Computed values

PBEsol predicts that InNi4 [Immm] (spins alternating (110) planes) has a density of states within about 0.4 eV of the Fermi level of 1.563 states/eV per atom, a largest spin moment on one atom of 0.000 μB and an energy relative to the ferromagnetic start of 7.53 meV per Ni atom.
r²SCAN predicts that Ti7Ni6 [R-3m, no. 166] has a density of states within about 0.4 eV of the Fermi level of 1.156 states/eV per atom.
mBEEF predicts that SrOsFeO6 [P-31m, no. 162] (remark: not the ground state) has a density of states within about 0.4 eV of the Fermi level of 0.403 states/eV per atom, a spin polarisation near the Fermi level of -25.11 % and a largest spin moment on one atom of 2.253 μB.
r²SCAN predicts that Ta6W5Ru [Immm, no. 71] has a density of states within about 0.4 eV of the Fermi level of 0.535 states/eV per atom, a shear modulus (Hill average) of 102.8 GPa, a Young's modulus (Hill average) of 272.7 GPa, a Poisson's ratio (Hill average) of 0.327, a longitudinal speed of sound in a polycrystal of 4.771 km/s and a transverse speed of sound in a polycrystal of 2.419 km/s.
vdW-DF2 predicts that HfTi3Se8 [C2/m, no. 12] (at 1.5 GPa) has a density of states within about 0.4 eV of the Fermi level of 0.292 states/eV per atom.
BEEF-vdW gives Ba4Pd4Li3CdZn4 [R3m, no. 160] a density of states within about 0.4 eV of the Fermi level of 0.560 states/eV per atom.
HSE06 gives Mn3P [I-4, no. 82] (-1.6% uniaxial strain along [001]) a density of states within about 0.4 eV of the Fermi level of 0.302 states/eV per atom, a spin polarisation near the Fermi level of -16.44 % and a largest spin moment on one atom of 3.298 μB.
mBEEF predicts that Y6AsP4Bi [C2/m, no. 12] has a density of states within about 0.4 eV of the Fermi level of 0.096 states/eV per atom.